Computed values

compound  method  remark  result
Ti single atom + V_Se(top) in free-standing GaSe monolayer  RPBE on r²SCAN+rVV10 geometries  not checked against measurements; may not be converged; a trap on the path costs more to leave; from below, a trap on the path costs more to leave; leaving the opening costs more  penetration barrier from above, relative to the landing site 0.72 eV; bottom-to-top penetration barrier (E_b) from the as-landed adsorbed state 0.00 eV
isolated Na atom on substrate-free 1T-ZrS₂ single layer with a cross-layer S vacancy pair on nearest-neighbour top and bottom sites  rev-vdW-DF2 on r²SCAN+rVV10 geometries  not checked against measurements; the empty opening is metastable  out-of-plane migration barrier through the layer from the landing site 2.04 eV
Bi single atom + V_S(top) in free-standing GaS monolayer  rev-vdW-DF2 on r²SCAN+rVV10 geometries  not checked against measurements; may not be converged  penetration barrier from above, relative to the landing site 3.63 eV; bottom-to-top penetration barrier (E_b) from the as-landed adsorbed state 1.43 eV
one calcium atom on free-standing monolayer 1H-MoS₂ with oxygen in place of one sulfur of the upper face  rev-vdW-DF2 on r²SCAN+rVV10 geometries  not checked against measurements; assumes that the spin changes freely  penetration barrier from above, relative to the landing site 6.12 eV; bottom-to-top penetration barrier (E_b) from the as-landed adsorbed state 5.30 eV
one Pt atom on suspended single-layer 1H-TaS₂ with two vertically aligned S vacancies, one per face  RPBE on rev-vdW-DF2 geometries  not checked against measurements; leaving the opening costs more  out-of-plane migration barrier through the layer from the landing site 1.25 eV
single Hf atom on free-standing ML 1H-MoS₂ with a pair of nearest-neighbour vacant S columns  r²SCAN+rVV10  not checked against measurements; a trap on the path costs more to leave; leaving the opening costs more  out-of-plane migration barrier through the layer from the landing site 2.24 eV
Na adatom on free-standing 1L 1H-WSe₂ with one V_W point defect  RPBE on r²SCAN+rVV10 geometries  not checked against measurements; a trap on the path costs more to leave; from below, a trap on the path costs more to leave; leaving the opening costs more  penetration barrier from above, relative to the landing site 1.12 eV; bottom-to-top penetration barrier (E_b) from the as-landed adsorbed state 1.12 eV
isolated Sb atom on free-standing monolayer h-BN with a four-atom hole (one N and its 3 neighbours) passivated by one H on each of its 6 rim atoms  RPBE on r²SCAN+rVV10 geometries  not checked against measurements; assumes that the spin changes freely  out-of-plane migration barrier through the layer from the landing site 2.56 eV
Ta single atom on divacancy-defective freestanding h-BN monolayer  RPBE on r²SCAN+rVV10 geometries  not checked against measurements; leaving the opening costs more  out-of-plane migration barrier through the layer from the landing site 1.02 eV
Sc/1H-MoSe₂ monolayer with one upper-face Se monovacancy (one Sc atom, no substrate)  HSE06+rVV10 on r²SCAN+rVV10 geometries  not checked against measurements  penetration barrier from above, relative to the landing site 3.64 eV; bottom-to-top penetration barrier (E_b) from the as-landed adsorbed state 1.12 eV
single Sn atom on freestanding pristine monolayer 1H-NbS₂  RPBE on rev-vdW-DF2 geometries  not checked against measurements  out-of-plane migration barrier through the layer from the landing site 5.39 eV
Mn/1H-WSe₂ monolayer with one upper-face Se monovacancy (one Mn atom, no substrate)  RPBE on r²SCAN+rVV10 geometries  not checked against measurements; assumes that the spin changes freely  penetration barrier from above, relative to the landing site 3.20 eV; bottom-to-top penetration barrier (E_b) from the as-landed adsorbed state 0.81 eV
one Sb atom on free-standing graphene with a six-atom hole (one ring)  rev-vdW-DF2 on r²SCAN+rVV10 geometries  not checked against measurements; the saddle is unconfirmed; leaving the opening costs more  out-of-plane migration barrier through the layer from the landing site 0.16 eV
one Ti atom on free-standing monolayer h-BN with a single B vacancy, at 2% biaxial tension  RPBE on r²SCAN+rVV10 geometries  not checked against measurements; leaving the opening costs more  out-of-plane migration barrier through the layer from the landing site 1.13 eV
one Pd atom on suspended single-layer 1H-TaS₂ with two vertically aligned S vacancies, one per face  r²SCAN+rVV10 on rev-vdW-DF2 geometries  not checked against measurements; leaving the opening costs more; noisy, as this method makes the sheet falsely magnetic  out-of-plane migration barrier through the layer from the landing site 1.27 eV
Re single atom on pristine 1T-phase PtSe₂ monolayer, free-standing  HSE06+rVV10 on r²SCAN+rVV10 geometries  not checked against measurements; may not be converged; a trap on the path costs more to leave; this method shows no barrier at that structure  out-of-plane migration barrier through the layer from the landing site -0.03 eV